First-principles data

1. cesium hexachlorocerate(IV) (P-3m1): r2SCAN+rVV10 ρ 3.60 g/cc, formation energy with respect to competing phases -90 meV/atom, cohesive energy per atom 3.96 eV/atom
2. potassium iodate (R-3): r2SCAN meta-GGA formation enthalpy -0.96 eV/atom [expt.: KIO3 (P1): formation enthalpy = -121.69 kcal/mol (298 K)]
3. CaPtBe (P213): r2SCAN meta-GGA formation enthalpy -0.70 eV/atom
4. niobium monoselenide (P-6m2): DFT (PBE) formation enthalpy -0.57 eV/atom
5. Zn6Ge3Se5S7 (P2221): r2SCAN with independent particles and HSE06's gap independent-particle electronic dielectric constant 6.27, variation of the optical absorption onset with polarisation 0.06 eV, photovoltaic efficiency limit for an absorber thickness of 500 nm 10.1 %, α(589 nm) 0.00 per μm
6. YTa2O6 (Pmn21): r2SCAN, from the optical spectrum Drude plasma frequency 2.92 eV
7. niobium oxyphosphate (P2/m): HSE06 hybrid DFT calculated smallest valence-to-conduction band separation at the same k-point 3.24 eV
8. LiTlAl2Te4 (I422): r2SCAN+rVV10 volume 29.2 Å^3/atom
9. CoNi4Ga6 (P4/mmm): r2SCAN, from the Fermi surface ⟨ħω_p⟩ 5.43 eV
10. AcAsS (P21/m): PET-MAD, harmonic (on a structure that the potential relaxed and DFT didn't) lowest zone-center optical phonon frequency (MLIP, imaginary shown as negative) 59 cm^-1, MLIP highest zone-center phonon frequency without the non-analytical correction 237 cm^-1, lowest vibrational wavenumber among modes that double the unit cell (machine-learned force field, negative when imaginary) 35 cm^-1, imaginary soft-mode frequency from an ML potential (most negative value, 0 if none) 0 cm^-1, MLIP maximum phonon frequency 270 cm^-1, ⟨ωph⟩ (ML potential) 145 cm^-1
11. CsNaTe (Pnma): r2SCAN+rVV10 formation enthalpy -1.23 eV/atom
12. Sr2MgO2F2 (I4/mmm): r2SCAN meta-GGA orientation-averaged dn/dp 2.44 10⁻³ per GPa, highest photoelastic stress coefficient 1.72 per TPa, maximum acousto-optic figure of merit M2 for longitudinal waves 0.42 10⁻¹⁵ s³/kg, maximum n⁷p²/(ρv) for Brillouin scattering 24.2 10⁻⁹ m² s/kg